First-principles data

[HSE06+SOC] KCrS2 in P-3m1: net magnetic moment = 0.7 μB per atom
[EAM (force field)] Ni4Cu3Al in I4/mmm (remark: doubtful: it relaxed to a cell whose proportions differ from the given one's by over 8%): elastic constant C44 = 76.28 GPa, Poisson's ratio (Hill average) = 0.294, longitudinal speed of sound in a polycrystal = 4.746 km/s, transverse speed of sound in a polycrystal = 2.561 km/s, elastic Debye temperature = 374.1 K
[r2SCAN+rVV10] LaCoGa6 in P4/mmm, neutral La-on-Co antisite (La(Co)), 32-atom cell: density of states within about 0.4 eV of the Fermi level = 0.389 states/eV per atom
[DFT (r2SCAN)] BaYB12 in P4/mmm, substitutional Ga on the B site (Ga(B)) (site 1 of 3), 1 in 24: substitution energy = 2.5 eV
[hybrid DFT (HSE06)] Co5Pd3 in I4/mmm: density of states within about 0.4 eV of the Fermi level = 0.376 states/eV per atom, spin polarisation near the Fermi level = -47.13 %, largest spin moment on one atom = 2.248 μB
[hybrid DFT (HSE06)] W3CrB4 in Imm2: density of states within about 0.2 eV of the Fermi level = 0.289 states/eV per atom
[DFT (r2SCAN)] CaScTiPt2 in I-4m2, substitutional Ta on the Sc site (Ta(Sc)), 1 in 5: density of states within about 0.4 eV of the Fermi level = 0.682 states/eV per atom
[AM05] Ta5Fe(101) slab in P4/mmm, 12.1 Å film: theoretical band gap = 0.0 eV
[DFT (r2SCAN)] Sc3VRu4 in P4/mmm: density of states within about 0.2 eV of the Fermi level = 0.424 states/eV per atom
[r2SCAN+D3(BJ)-ATM] Y2AuIn8 in P4/mmm, neutral interstitial Y (Y(i)), 33-atom cell, from the pure elements (remark: doubtful): formation energy = -0.1 eV
[DFT (LDA)] Al2BAs3(100) slab in I-4m2, 3.8 Å film: electron affinity = 4.1 eV
[MACE-MPA-0 (machine-learned potential)] CoAg2Cu2 in I4/mmm: bulk modulus = 109 GPa
[r2SCAN+SOC] LaPd6Te2 in I4mm (remark: doubtful: it includes the strain energy of another functional's geometry): formation energy = -0.5 eV per atom
[r2SCAN+D3(BJ)] Bi2Sb3GaTe9 in Cm: density of states within about 0.4 eV of the Fermi level = 0.147 states/eV per atom
[DFT (r2SCAN)] YScAuAg in F-43m, neutral Sc-on-Au antisite (Sc(Au)), 32-atom cell: mean outward shift of the defect site's first shell of neighbours = 0.122 Å, largest shift of a host atom = 0.209 Å
[r2SCAN+rVV10] BaReF6(11-20) slab in R-3m, 7.5 Å film: net magnetic moment = 0.4 μB per atom